- near-interfacial V_O defect with one N atom added, a-HfO<sub>2</sub> on a-In<sub>3</sub>GaZn<sub>2</sub>O<sub>8</sub>, within non-crystalline In<sub>3</sub>GaZn<sub>2</sub>O<sub>8</sub>, 0.5 Å from interface no. 1: TASK (remark: one site in one model; one charge is only metastable; the glass itself may hold the carrier; the same calculation in HSE06 missed its lab check) ε(+1/0) − E<sub>VBM</sub>, a-In<sub>3</sub>GaZn<sub>2</sub>O<sub>8</sub> -0.02 eV
- oxygen vacancy (V_O) close to the interface between amorphous Al<sub>2</sub>O<sub>3</sub> and amorphous In<sub>3</sub>GaZn<sub>2</sub>O<sub>8</sub>, within non-crystalline Al<sub>2</sub>O<sub>3</sub>, 1.3 Å from interface no. 1: TASK (remark: one site in one model; one charge is only metastable; a nearby site is lower; a lower state of another sort isn't counted; a lower structure may be missing; the same calculation in HSE06 missed its lab check) ε(+2/+1) − E<sub>VBM</sub>, a-In<sub>3</sub>GaZn<sub>2</sub>O<sub>8</sub> 2.65 eV, ε(+2/0) − E<sub>VBM</sub>, a-In<sub>3</sub>GaZn<sub>2</sub>O<sub>8</sub> 2.28 eV